Calculated properties

At the HSEsol level, Se_S (next to 3 Ba, 2 Ca and 1 Sr) in monoclinic Ba₂SrCaS₄ [P2/m] (12.5% Se) shows a theoretical widest DOS gap near the Fermi level E_F of 2.886 eV and a theoretical HOMO-LUMO energy gap ΔE_HL of 2.886 eV.
At the GGA-PBEsol level, the tetragonal Sr₂MgZnBi₄ (100) surface [I4̄m2] (4.5 Å film) shows a theoretical E_g^dir of 0.244 eV.